We ran PBEsol ΔSCF on r2SCAN+rVV10 geometries on a C atom (in C7H5O2Ru; bonded to H, 2 C and Ru; one of 5 alike) of the adsorbed product of the step O-H* + RuCpEt(CO)2 → O-Ru(C5H5)(CO)2* + C2H6 on α-cristobalite SiO2(101) surface with 4.9 single silanol groups per nm² (coverage 0.61 per nm²) (remark: not checked against measurements; the product may have lower forms) and found that its core-level C 1s binding-energy shift (relative to C bonded to H, 2 C and Ru in gaseous RuCpEt(CO)2) is 0.54 eV.
We ran HSE06 ΔSCF on r2SCAN+rVV10 geometries on a C atom (in a molecule with no bond to the surface; bonded to N and 3 C; one of 2 alike) of intact adsorbed W(NtBu)2(NMe2)2 on hydroxyl-terminated α-Al2O3(0001) at a bridging OH coverage of 15.3 nm⁻² (coverage 0.73 per nm²) (remark: not checked against measurements) and found that its core-level C 1s binding-energy shift (relative to C bonded to N and 3 C in gaseous W(NtBu)2(NMe2)2) is -0.65 eV.
When a C atom (bonded to 1 N at 1.62 Å and 4 Si at 1.84 to 1.88 Å; bonded to the added N; 1.7 Å into the 4H-SiC from the interface at the Si face (0001) of 4H-SiC) at a C dangling bond (backed by three Si, a C adatom over a second-layer C) with N in place of the C (charge +2; 0.1 Å into the 4H-SiC from the interface at the Si face (0001) of 4H-SiC) in a stack of SiO2 on the polar faces of 4H-SiC is calculated with PBEsol ΔSCF on HSE06 geometries (remark: atoms' shifts narrowly missed their lab check; one small model of the interface; a final state kept from drawing electrons into an empty level), the core-level C 1s binding-energy shift (relative to the same atom without the defect) is 3.50 eV, the initial-state part of the C 1s shift (relative to the same atom without the defect) is 3.57 eV and the final-state (screening) part of the C 1s shift (relative to the same atom without the defect) is -0.07 eV.
We ran HSE06 ΔSCF on r2SCAN+rVV10 geometries on a C atom (bonded to 3 H and O) of intact adsorbed Hf(MeCp)2Me(OMe) on hydroxylated monoclinic ZrO2(-111), with 4.5 bridging OH per nm² (coverage 0.75 per nm²) (remark: not checked against measurements) and found that its core-level C 1s binding-energy shift (relative to C bonded to 3 H and O in gaseous Hf(MeCp)2Me(OMe)) is -0.95 eV.
When a C atom (in C14H17Ru; bonded to 2 H and 2 C; one of 2 alike) of reacted Ru(EtCp)2 (split into C14H17Ru (on Ta) and H (on Ta)) on clean Ta(110) surface (coverage 0.81 per nm²) is calculated with PBEsol ΔSCF on r2SCAN+rVV10 geometries (remark: not checked against measurements; other products may be lower; a charge-transfer final state, so the main line may lie higher), the core-level C 1s binding-energy shift (relative to C bonded to 2 H and 2 C in gaseous Ru(EtCp)2, after adding the adsorbate-free surface's work function) is -0.32 eV.
We ran HSE06 ΔSCF on r2SCAN+rVV10 geometries on a C atom (in C6H14O2Ti; bonded to 3 H and C; 2.4 Å above the adsorbate-free surface's top heavy atom; one of 2 alike) of the adsorbed product of the step O-H* + O-Ti(OiPr)3* → (O)2Ti(OiPr)2* + iPrOH (earlier: Ti(OiPr)4 binds at O-H and loses OiPr as iPrOH) on surface-hydroxylated m-HfO2(-111) (2.3 OH_t and 2.3 OH_br per nm²) (coverage 0.76 per nm²) (remark: not checked against measurements; the product may have lower forms) and found that its core-level C 1s binding-energy shift (relative to C bonded to 3 H and C in gaseous Ti(OiPr)4) is -0.74 eV.
We ran r2SCAN ΔSCF on a Ti-for-Si substitution complexed with F in an interstitial position in 4H-silicon carbide (4H polytype, charge -1, on the Si site with 4 C at 1.89 to 1.90 Å, atom: C with 3 Si at 1.83 to 1.89 Å, 1 Ti at 2.06 Å and 1 F at 2.33 Å, 2.1 Å from the defect) (remark: such values missed their lab check) and found that its core-level C 1s binding-energy shift (relative to the same site in the perfect crystal) is -0.98 eV, its core-level C 1s binding-energy shift (relative to the mean over C's sites in the perfect crystal) is -1.00 eV, its initial-state part of the C 1s shift (relative to the same site in the perfect crystal) is -0.78 eV and its final-state (screening) part of the C 1s shift (relative to the same site in the perfect crystal) is -0.20 eV.
When a C atom (in C9H17N2Zr; bonded to 3 H and N; one of 4 alike) of reacted ZrCp(NMe2)3 (split into C9H17N2Zr (on Al and N) and C2H6N (on Al)) on clean (10-10)-oriented AlN surface (coverage 0.59 per nm²) is calculated with PBEsol ΔSCF on r2SCAN+rVV10 geometries (remark: not checked against measurements; other products may be lower), the core-level C 1s binding-energy shift (relative to C bonded to 3 H and N in gaseous ZrCp(NMe2)3) is -0.32 eV.
When a C atom (bonded to H, O and 2 C; one of 4 alike) of intact adsorbed Ti(OiPr)4 on β-Si3N4 (0001) facet functionalized with NH2 at 6.0/nm² and NH at 6.0/nm² (coverage 0.67 per nm²) is calculated with r2SCAN ΔSCF on r2SCAN+rVV10 geometries (remark: not checked against measurements), the core-level C 1s binding-energy shift (relative to C bonded to H, O and 2 C in gaseous Ti(OiPr)4) is -1.33 eV and the initial-state part of the C 1s shift (relative to C bonded to H, O and 2 C in gaseous Ti(OiPr)4) is -0.49 eV.
When a C atom (in CH3; bonded to 3 H, and to 3 Co of the surface) of the adsorbed product of the step InMe3 → InMe2* + Me* on clean Co(0001) surface (coverage 1.19 per nm²) is calculated with PBEsol ΔSCF on r2SCAN+rVV10 geometries (remark: not checked against measurements; the product may have lower forms), the core-level C 1s binding-energy shift (relative to C bonded to 3 H and In in gaseous InMe3, after adding the adsorbate-free surface's work function) is -0.46 eV.
We ran r2SCAN ΔSCF on r2SCAN+rVV10 geometries on a C atom (in C5H7O2; bonded to 3 H and C; one of 2 alike) of reacted acetylacetone (enol) (split into C5H7O2 (on Ti) and H (on O)) on clean (110) face of TiO2 in the rutile structure (coverage 0.87 per nm²) (remark: not checked against measurements; other products may be lower) and found that its core-level C 1s binding-energy shift (relative to C bonded to 3 H and C in gaseous Hacac, a mean over 2 such atoms) is -0.19 eV, its initial-state part of the C 1s shift (relative to C bonded to 3 H and C in gaseous Hacac, a mean over 2 such atoms) is 1.15 eV and its final-state (screening) part of the C 1s shift (relative to C bonded to 3 H and C in gaseous Hacac, a mean over 2 such atoms) is -1.34 eV.
We ran PBEsol ΔSCF on r2SCAN+rVV10 geometries on a C atom (in C2H5; bonded to 2 H and C, and to Pd of the surface; one of 2 alike) of reacted AlEt3 (split into C2H5Al (on Pd) and 2 × C2H5 (on Pd)) on clean Pd(111) surface (coverage 0.95 per nm²) (remark: not checked against measurements; other products may be lower) and found that its core-level C 1s binding-energy shift (relative to C bonded to 2 H, C and Al in gaseous AlEt3, after adding the adsorbate-free surface's work function) is -0.80 eV.
We ran r2SCAN ΔSCF on r2SCAN+rVV10 geometries on a C atom (in C5H4; bonded to 2 C, and to 2 W of the surface) of the adsorbed product of the step C5H5* → C5H4* + H* (earlier: Cp is adsorbed alone) on clean W(110) surface (coverage 0.88 per nm²) (remark: not checked against measurements; the product may have lower forms) and found that its core-level C 1s binding-energy shift (relative to C bonded to H and 2 C in gaseous CpH, C-C 1.35 to 1.46 Å, after adding the adsorbate-free surface's work function) is -1.37 eV, its initial-state part of the C 1s shift (relative to C bonded to H and 2 C in gaseous CpH, C-C 1.35 to 1.46 Å, after adding the adsorbate-free surface's work function) is 2.07 eV and its final-state (screening) part of the C 1s shift (relative to C bonded to H and 2 C in gaseous CpH, C-C 1.35 to 1.46 Å, after adding the adsorbate-free surface's work function) is -3.44 eV.
We ran r2SCAN ΔSCF on r2SCAN+rVV10 geometries on a C atom (in C4H8O; bonded to 2 H and 2 C; one of 2 alike) of reacted butanal (turned into C4H9O2 (with OH from the slab, on Ti)) on O-terminated TiN(111) (1 ML of O on the sites of the next N layer, with H on one third of the O atoms) (coverage 1.08 per nm²) (remark: not checked against measurements; an idealized termination; other products may be lower; the hole is probably overscreened in this small cell) and found that its core-level C 1s binding-energy shift (relative to C bonded to 2 H and 2 C in gaseous butanal, a mean over 2 such atoms, after adding the adsorbate-free surface's work function) is -2.50 eV and its final-state (screening) part of the C 1s shift (relative to C bonded to 2 H and 2 C in gaseous butanal, a mean over 2 such atoms, after adding the adsorbate-free surface's work function) is -1.48 eV.
When a C atom (in CO; bonded to O, and to 3 Rh of the surface) of reacted Cr(CO)6 (split into C4CrO4 (on Rh) and 2 × CO (on Rh)) on clean Rh(111) surface (coverage 1.01 per nm²) is calculated with RPBE ΔSCF on r2SCAN+rVV10 geometries (remark: not checked against measurements; other products may be lower), the core-level C 1s binding-energy shift (relative to C bonded to O and Cr in gaseous Cr(CO)6, after adding the adsorbate-free surface's work function) is -3.05 eV.
We ran HSE06 ΔSCF on r2SCAN+rVV10 geometries on a C atom (bonded to 2 H, C and In) of intact adsorbed (3-dimethylaminopropyl)dimethylindium on InGaZnO4 (amorphous, 6.9 surface OH per nm²) (coverage 0.86 per nm²) (remark: not checked against measurements; one small patch, and a learned potential made the glass; the surface is metastable, as it has a lower form; partly dissociated, with a bond stretched by over 18%; a bond of the surface opens) and found that its core-level C 1s binding-energy shift (relative to C bonded to 2 H, C and In in gaseous InMe2(dmp)) is -0.49 eV.
We ran PBEsol ΔSCF on r2SCAN+rVV10 geometries on a C atom (bonded to 3 H and C; one of 6 alike) of intact adsorbed 2,2,6,6-tetramethyl-3,5-heptanedione (enol) on bare Mo(110) (coverage 0.65 per nm²) (remark: not checked against measurements) and found that its core-level C 1s binding-energy shift (relative to C bonded to 3 H and C in gaseous Hthd, a mean over 6 such atoms, after adding the adsorbate-free surface's work function) is -0.81 eV.
We ran HSE06 ΔSCF on r2SCAN+rVV10 geometries on a C atom (in C6H18HfN3; bonded to 3 H and N; one of 6 alike) of the adsorbed product of the step C-H* + Hf(NMe2)4 → C-Hf(NMe2)3* + HNMe2 on diamond(111):H with one H bonded to every top-layer C (coverage 1.14 per nm²) (remark: not checked against measurements; the product may have lower forms) and found that its core-level C 1s binding-energy shift (relative to C bonded to 3 H and N in gaseous Hf(NMe2)4, a mean over 8 such atoms) is -0.61 eV.
When a C atom (in C7H7O; bonded to H and 2 C; one of 5 alike) of reacted benzaldehyde (turned into C7H7O (with H from the slab, on Si)) on hydrogen-passivated Si0.5Ge0.5(100)-2×1 surface (one H on each dimer atom) (coverage 0.82 per nm²) is calculated with r2SCAN ΔSCF on r2SCAN+rVV10 geometries (remark: not checked against measurements; one random arrangement of the alloy; other products may be lower), the core-level C 1s binding-energy shift (relative to C bonded to H and 2 C in gaseous benzaldehyde, a mean over 5 such atoms) is -1.52 eV, the initial-state part of the C 1s shift (relative to C bonded to H and 2 C in gaseous benzaldehyde, a mean over 5 such atoms) is -0.29 eV and the final-state (screening) part of the C 1s shift (relative to C bonded to H and 2 C in gaseous benzaldehyde, a mean over 5 such atoms) is -1.23 eV.
We ran RPBE ΔSCF on r2SCAN+rVV10 geometries on a C atom (in CH3Cd; bonded to 3 H and Cd) of reacted CdMe2 (split into CH3Cd (on Cu) and CH3 (on Cu)) on clean Cu(111) surface (coverage 1.14 per nm²) (remark: not checked against measurements; other products may be lower; the hole is probably overscreened in this small cell; a charge-transfer final state, so the main line may lie higher) and found that its core-level C 1s binding-energy shift (relative to C bonded to 3 H and Cd in gaseous CdMe2, after adding the adsorbate-free surface's work function) is -1.52 eV.